DFT results

Q: What does PET-OMat-S (machine-learned potential) give for GaInTi$_2$ in #123?
A: The volume is 17.5 Å³/atom.

Task: estimate the DFT-PBEsol result for F$_2$O$_2$PY in #115.
Answer: volume 12.2 Å³/atom

Task: estimate the DFT-r2SCAN result for Ge$_5$Si$_3$ in #38.
Answer: formation energy 0.01 eV/atom

Q: What does HLE16 give for Cd$_2$PbS$_2$Se in #1 (using the Cd$_2$HgS$_2$Se cell parameters)?
A: The computed band gap is 1.69 eV.

Q: What does DFT-PBEsol give for Ru3WO8 in Immm?
A: The density of states within about 0.4 eV of the Fermi level is 0.498 states/eV per atom, the shear modulus (Hill average) is 91.97 GPa, the Young's modulus (Hill average) is 248.2 GPa, the Poisson's ratio (Hill average) is 0.349, the longitudinal speed of sound in a polycrystal is 7.022 km/s and the transverse speed of sound in a polycrystal is 3.380 km/s.

Q: What does DFT-r2SCAN give for PdV in #123?
A: The density of states within about 0.2 eV of the Fermi level is 0.895 states/eV per atom and the mean Fermi velocity is 3.966 10⁵ m/s.

Task: estimate the vdW-DF-cx result for Al$_5$RhY in #123.
Answer: density of states within about 0.2 eV of the Fermi level 0.262 states/eV per atom

Q: What does DFT-PBEsol give for AlLi$_5$O$_4$ in #10?
A: The shear modulus (Hill average) is 75.26 GPa, the Young's modulus (Hill average) is 184.6 GPa, the Poisson's ratio (Hill average) is 0.226, the longitudinal speed of sound in a polycrystal is 8.934 km/s and the transverse speed of sound in a polycrystal is 5.314 km/s.